α-cristobalite SiO2(101) with 4.9 single silanols per nm², band of the Si-O stretch of OH bonded to Hf and Si (one mode per cell) at the reacting site after the step Hf-O-H* + SiCl4 → Hf-O-SiCl3* + HCl (earlier: HfCl4 binds at O-H and loses Cl as HCl, then H2O replaces the grafted group's Cl with OH, releasing HCl (three times)), 1.6 nm² cell
functional: PBEsol
remark: not checked against measurements; another conformer than in r2SCAN+rVV10; a dipole slope is far from the other methods'; the product may have lower forms
infrared intensity (per cell, field normal to the surface): 43 km/mol

hydroxyl-covered (0001) facet of hexagonal-phase La2O3 (10.0 OH/nm²), band of the antisymmetric La-O stretch of O bonded to three La and Si (mixed with the skeletal bend at Si bonded to three C and O; skeletal bend at La bonded to six O; one mode per cell) at the reacting site after the step O-H* + SiMe3(NMe2) → O-SiMe3* + HNMe2, slab model with a cell area of 1.2 nm²
functional: r2SCAN+rVV10
remark: not checked against measurements; one of several forms of this termination; the product may have lower forms; less sure, as it couples to atoms that were held
infrared intensity (per cell, field normal to the surface): 0.0 km/mol

H/Si(001)-(2×1) (fully covered apart from the reacting sites), band of the symmetric Ge-H stretch of GeH3 bonded to Sn (one mode per cell) at the reacting site after the step Ge2H6(g) → GeH3* + GeH3* (at the two atoms of one dimer (bare Si and bare Sn)), slab model with a cell area of 2.4 nm²
functional: r2SCAN+rVV10
remark: not checked against measurements; the product may have lower forms
infrared intensity (per cell, field normal to the surface): 38 km/mol

amorphous InGaZnO4 with 6.9 OH/nm², band of the bend of OH bonded to Ga and In (the higher in wavenumber of 2 such; one mode per cell) at the reacting site after the step O-AlCl2* + H2O → O-AlCl(OH)* + HCl (earlier: AlCl3 monomer binds at O-H and loses Cl as HCl), slab model with a cell area of 1.2 nm²
functional: r2SCAN+rVV10
remark: not checked against measurements; one small patch, and a learned potential made the glass; noisy force constants; the product may have lower forms
infrared intensity (per cell, field normal to the surface): 7.1 km/mol

hydroxyl-covered (0001) face of alpha-Al2O3 with 15.3 bridged OH groups/nm², band of the symmetric C-H stretch of CH3 bonded to Si (2 modes per cell) at the reacting site before the step O-H* + O-SiMe2(NMe2)* → (O)2SiMe2* + HNMe2 (earlier: SiMe2(NMe2)2 binds at O-H and loses NMe2 as HNMe2), slab model with a cell area of 1.4 nm²
functional: PBEsol
remark: not checked against measurements
infrared intensity (per cell, field normal to the surface): 0.1 km/mol

bare ruthenium (0001) substrate, band of the symmetric Ru-Si stretch of SiH bonded to three Ru (one mode per cell) at the reacting site after the step SiH3(NiPr2) → SiH3* + NiPr2*, slab model with a cell area of 1.0 nm²
functional: r2SCAN+rVV10
remark: not checked against measurements; the product may have lower forms
infrared intensity (per cell, field normal to the surface): 1.5 km/mol

β-Si3N4(0001) with 6.0 NH2/nm² and 6.0 NH/nm², band of the bend of NH bonded to two Si (the highest in wavenumber of 3 such; one mode per cell) at the reacting site after the step N-H* + HfI4 → N-HfI3* + HI, slab model with a cell area of 1.5 nm²
functional: rev-vdW-DF2
remark: not checked against measurements; the product may have lower forms
infrared intensity (per cell, field normal to the surface): 0.0 km/mol

(001) facet of monoclinic HfO2 hydroxylated to 7.6 bridging OH sites per nm², band of the O-H stretch of weakly hydrogen-bonded OH bonded to two Hf (the higher in wavenumber of 2 such; one mode per cell) at the reacting site after the step O-H* + (O)2HfCl2* → (O)3HfCl* + HCl (earlier: HfCl4 binds at O-H and loses Cl as HCl, then the grafted group loses Cl as HCl to another O-H; one surface proton had also moved), slab model with a cell area of 1.1 nm²
functional: rev-vdW-DF2
remark: not checked against measurements; the product may have lower forms
infrared intensity (per cell, field normal to the surface): 21 km/mol